First-principles data

Calculations on AlFe4Si3 [R3] with DFT (r2SCAN) yield a shear modulus of 117 GPa and a Young's modulus of 289 GPa.
Calculations on Pb2GeO6 [P321] with DFT (r2SCAN) yield a shear modulus of 68 GPa and a Young's modulus of 178 GPa.
Calculations on CrFO [P-3] with r²SCAN+U+rVV10 yield a shear modulus of 37 GPa and a Young's modulus of 95 GPa.
With r²SCAN+rVV10, we obtain for InMg2N4P [I-42m] a shear modulus of 87 GPa and a Young's modulus of 222 GPa.
With DFT (PBEsol), we obtain for Pd5Ra [P6/mmm] a shear modulus of 44 GPa and a Young's modulus of 117 GPa.
With r²SCAN+rVV10, we obtain for CdCu2S4Si [I-42m] a shear modulus of 31 GPa and a Young's modulus of 82 GPa.
With DFT (r2SCAN), we obtain for HfN4ScTi2 [P63/mmc] a shear modulus of 184 GPa and a Young's modulus of 450 GPa.
With DFT (r2SCAN), we obtain for O14P5Tb [P21/c] a shear modulus of 41 GPa and a Young's modulus of 101 GPa.
Experiment gives CuGaTe2 (chalcopyrite, I-42d) a Young's modulus of 60.4 GPa (ultrasound). With r²SCAN+rVV10, we obtain for copper gallium telluride [Pna21] a shear modulus of 28 GPa and a Young's modulus of 72 GPa.
With DFT (r2SCAN), we obtain for F12Sn3Ti [P-1] a shear modulus of 15 GPa and a Young's modulus of 34 GPa.
With DFT (r2SCAN), we obtain for H4LiNSr3 [I4/mcm] a shear modulus of 22 GPa and a Young's modulus of 56 GPa.
Calculations on SrZn2 [Imma] with DFT (r2SCAN) yield a shear modulus of 16 GPa and a Young's modulus of 42 GPa.